Calculations on hole transport in Cu3Au-type TiPt3 with r2SCAN + spin-orbit coupling (remark: The undoped crystal's own electrons and holes change the coefficient by 10 μV/K or more up to 10²¹ per cm³ at 300 K, up to 10²¹ at 600 K and up to 10²¹ at 900 K, and the second set's often at heavier doping and lower temperature too. Those values, of which some even have their sign reversed, hang on the overlap, and on giving electrons and holes the same relaxation time. HSE06 gives these bands no gap) yield a Seebeck coefficient at 600 K (doping 1e+18 per cm³) of -22 μV/K, a Seebeck coefficient at 600 K (doping 1e+19 per cm³) of -22 μV/K, a Seebeck coefficient at 600 K (doping 1e+20 per cm³) of -20 μV/K and a Seebeck coefficient at 600 K (doping 1e+21 per cm³) of -5 μV/K.
With DFT-HSE06, we obtain for electrons in SrErCuS3 in Cmcm a Seebeck coefficient at 600 K (doping 1e+18 per cm³) of -518 μV/K, a Seebeck coefficient at 600 K (doping 1e+19 per cm³) of -322 μV/K and a Seebeck coefficient at 600 K (doping 1e+20 per cm³) of -143 μV/K.